[r2SCAN] O vacancy near the amorphous SiO₂/β-Ga₂O₃(2̄01) interface, 5.1 Å into the amorphous SiO2 from interface 1, total charge 0, reaction: Si-Si + a free H atom → Si• + H-Si, or a bridge of H (remark: one path at one site in one model; the start is hardly a minimum; only H's modes are counted; not checked against measurements): zero-point correction to the forward barrier (with hydrogen) = -0.013 eV, zero-point correction to the forward barrier (with deuterium) = -0.009 eV, zero-point correction to the reverse barrier (with hydrogen) = -0.199 eV, zero-point correction to the reverse barrier (with deuterium) = -0.141 eV, zero-point correction to the reaction energy (with hydrogen) = 0.186 eV, zero-point correction to the reaction energy (with deuterium) = 0.131 eV